| Compound | Case | Theory | Remark | log10 of the uptake rate ratio of Ru(0001) to HfO$_{2}$ at 150 °C | log10 of the uptake rate ratio of Ru(0001) to HfO$_{2}$ at 250 °C |
|---|---|---|---|---|---|
| bare Ru(0001) versus amorphous HfO2 with 6.7 OH per nm² | initial uptake of (cyclopentadienyl)tris(dimethylamido)hafnium after the inhibitor C6H6 (100 Pa; a full layer wherever it stays), precursor at 10 Pa | transition-state theory on r²SCAN+rVV10 (no better than guessing on published processes) | this method missed its lab check on sticking probabilities; first steps on ideal surfaces, not a film's selectivity; one patch of a glass that a learned potential made; this approach missed its lab check on selectivity; uptake on Ru(0001) is rough | -21.3 | -19.3 |